{"formula": "VOF", "sg": "P41212", "xc": "HSE03", "magnetization M [μ_B/atom]": 0.7}